HfThSi2O8 in I-4m2 / r2SCAN / bulk modulus B0: 202 GPa
PbMg4Se5 in Imm2 / PBEsol / bulk modulus B0: 43 GPa
hexagonal La2AgZn3 in P-6m2 / PET-OMAD-S (machine-learned potential) (remark: doubtful: it relaxed to a cell whose proportions differ from the given one's by over 8%) / bulk modulus B0: 56 GPa
MgLa2Y in P4/mmm / PBEsol / bulk modulus B0: 35 GPa
orthorhombic Au2SiSe3 in Cmc2_1 / PET-OMAD-S (machine-learned potential) / bulk modulus B0: 18 GPa
tetragonal BaMgPt2Al in I-4m2 / PET-MAD-S 1.6 (machine-learned potential) / bulk modulus B0: 73 GPa
tetragonal ordered RhIn0.2Al0.8 in P4/mmm / PBEsol / bulk modulus B0: 201 GPa
HgZn4Te5 in I-4 / r2SCAN / bulk modulus B0: 48 GPa